Simulation summary

## Mg-Zn-Al compound MgZn2Al3 [#65]
PBEsol results
remark: without LO-TO splitting
top optical phonon: 309 cm⁻¹

## Ag2Na4Rb2S3O [#6]
HSE06 results
energy of formation: -0.92 eV per atom

## Ru-Ni-Cu compound Ru2NiCu [#166]
PET-OMat-S (machine-learned potential) results
elastic constant C44: 91.09 GPa
Poisson's ratio (Hill average): 0.295
longitudinal speed of sound in a polycrystal: 5.814 km/s
transverse speed of sound in a polycrystal: 3.133 km/s
elastic Debye temperature: 445.6 K

## TiMoSi4 (titanium molybdenum silicide) [#22]
HSE12s results
volume: 13.5 Å³ per atom